formula & system & theory & remark & result \\
\hline
amorphous SiO₂ surface carrying 4.1 × 10¹⁴ OH/cm² & band of the Si-O stretch of O bonded to Hf and Si (the higher in wavenumber of 2 such; one mode per cell) at the reacting site after the step (O)2Hf(NEtMe)2* + H2O → (O)2Hf(NEtMe)(OH)* + HNEtMe (earlier: Hf(NEtMe)4 binds at O-H and loses NEtMe as HNEtMe, then the grafted group loses NEtMe as HNEtMe to another O-H), 1.5 nm² surface cell & r2SCAN+rVV10 & such values missed their lab check in r2SCAN+rVV10; one small patch, and a learned potential made the glass; the product may have lower forms & wave number (harmonic) 1066 cm-1; harmonic wavenumber after deuteration (H → D) 1061 cm-1 \\
C₂H₆ adsorbed on hydroxylated m-HfO₂(001), 7.6 bridging OH nm⁻² & molecular adsorption, coverage 0.95 nm⁻² & HSE06-D3//r2SCAN+rVV10 & not checked against measurements & adsorption energy E_ads (negative = exothermic) -0.35 eV \\